Calculated properties

Within harmonic free energies on r²SCAN+rVV10//rev-vdW-DF2, the NO overlayer on NiSi(010) (mixed Ni/Si termination, b < a < c) (slab area 1.16 × 10⁻¹⁴ cm² per cell) (remark: not checked against measurements; rough, and ignores reactions; a lower bound, as no denser layer was counted) is found to have a steady coverage at thermodynamic equilibrium under 10 Pa NO at 200 °C of 8.7 per nm². a layer of NH3 adsorbed on the silicon-terminated (021) face of ZrSi2 (indexed with c < a < b) (slab area 0.92 × 10⁻¹⁴ cm² per cell) was studied in harmonic free energies on RPBE//rev-vdW-DF2 (remark: not checked against measurements; rough, and ignores reactions), where its steady coverage at thermodynamic equilibrium under 10 Pa NH3 at 200 °C equals 0.0 per nm², its steady coverage at thermodynamic equilibrium under 10 Pa NH3 at 300 °C equals 0.0 per nm² and its steady coverage at thermodynamic equilibrium under 10 Pa NH3 at 400 °C equals 0.0 per nm². the NH3 adlayer on the Si-terminated HfSi(210) surface (b < c < a) (slab area 1.07 × 10⁻¹⁴ cm² per cell) was studied in harmonic free energies on optB88-vdW//rev-vdW-DF2 (remark: not checked against measurements; rough, and ignores reactions), where its steady coverage at thermodynamic equilibrium under 10 Pa NH3 at 200 °C equals 1.9 per nm², its steady coverage at thermodynamic equilibrium under 10 Pa NH3 at 300 °C equals 0.0 per nm² and its steady coverage at thermodynamic equilibrium under 10 Pa NH3 at 400 °C equals 0.0 per nm². Within harmonic free energies on r²SCAN+rVV10//rev-vdW-DF2, adsorbed NH3 on the (211) surface of rhodium (slab area 1.07 × 10⁻¹⁴ cm² per cell) (remark: rough, and ignores reactions) is found to have a steady coverage at thermodynamic equilibrium under 10 Pa NH3 at 200 °C of 0.9 per nm², a steady coverage at thermodynamic equilibrium under 10 Pa NH3 at 300 °C of 0.9 per nm² and a steady coverage at thermodynamic equilibrium under 10 Pa NH3 at 400 °C of 0.0 per nm². an adlayer of NO on Si-terminated Mo5Si3(110) (1.01 nm² cell) was studied in harmonic free energies on rev-vdW-DF2 (remark: not checked against measurements; rough, and ignores reactions), where its steady coverage at thermodynamic equilibrium under 10 Pa NO at 400 °C equals 4.0 per nm².